DFT results

Crystal, Space group, System, Method, "Phonon-limited resistivity at 300 K in r2SCAN, with any correction for spin-orbit coupling [μΩ cm]", "Phonon-limited resistivity at 300 K along the best direction in r2SCAN, with any correction for spin-orbit coupling [μΩ cm]", "Ratio of the highest to the lowest resistivity by direction in r2SCAN, with any correction for spin-orbit coupling", "Mean free path of electrons at 300 K in r2SCAN, with any correction for spin-orbit coupling [nm]", "Drude lifetime of the electrons at 300 K in r2SCAN, with any correction for spin-orbit coupling [fs]", "Resistivity at 300 K of a square wire 8 nm wide in r2SCAN, with any correction for spin-orbit coupling [μΩ cm]"
intermetallic LuPd2Cu2, Cmmm, spin-orbit: if heavy, "the Boltzmann equation for a metal (on r2SCAN's electron-phonon coupling, with PBEsol's spin-orbit correction)", 12.06, 8.78, 1.91, 17.0, 22.7, 16.7